## Zr3NbMoMnGe3 (1 0 3) (#31)
r2SCAN results
surface energy: 1.90 J/m2

## Pt3AgSn4 (10-12) (#164)
r2SCAN results
surface energy: 1.02 J/m2

## Nb7MoCo8Sn8 (1 1 1) (#216), ISPIN = 1
r2SCAN results
surface energy: 2.01 J/m2

## Hg2Cd2TeSe3 (1 0 0) (#115)
r2SCAN+rVV10 results
surface energy: 0.35 J/m2

## Ti3Sb (1 0 1) (#67)
r2SCAN results
surface energy: 1.54 J/m2

## Cs3In(O2)3 (0001) (#155)
r2SCAN results
surface energy: 0.19 J/m2

## TiVO3 (01-12) (#148)
r2SCAN results
surface energy: 1.39 J/m2

## BaCHF2 (0001) (#147)
r2SCAN+rVV10 results
surface energy: 0.12 J/m2

## Tl4TiO4 (1 2 3) (#86)
r2SCAN+rVV10 results
surface energy: 0.37 J/m2

## ScVO3 (01-12) (#148)
r2SCAN results
surface energy: 1.27 J/m2

## MnSn5O12 (1 2 0) (#47)
r2SCAN+rVV10 results
surface energy: 2.05 J/m2

## Mg6Zn7InTe7Se7 (0 0 1) (#1)
r2SCAN results
remark: may be polar
surface energy: 0.45 J/m2

## La2Au (2 1 0) (#62)
PBEsol results
surface energy: 0.91 J/m2

## Sc2B3C (0 1 0) (#44)
r2SCAN results
surface energy: 2.20 J/m2

## trirutile-type nickel tantalate (1 1 1)
r2SCAN+U results
surface energy: 1.36 J/m2

## YbSc4O6 (0 2 5) (#63)
PBEsol results
surface energy: 1.18 J/m2

## BaMgHfSe4 (0 1 3) (#62)
r2SCAN results
surface energy: 0.48 J/m2

## ScTi3N2 (10-10) (#194)
r2SCAN results
surface energy: 1.85 J/m2

## Ni24OsSi7 (1 0 0) (#221)
PBEsol results
surface energy: 2.64 J/m2

## Ti3Sn (Fm-3m), (331) surface
r2SCAN results
surface energy: 1.71 J/m2

## Zr3MoN6 (3 3 2) (#206)
r2SCAN results
surface energy: 1.15 J/m2

## Rb2GeCl4 (2 0 1) (#18)
r2SCAN+rVV10 results
surface energy: 0.23 J/m2

## Pd6In2B (1 0 0) (#225)
r2SCAN results
surface energy: 1.44 J/m2

## Cd2SnGeP4 (I-4), (103) surface
r2SCAN results
surface energy: 0.75 J/m2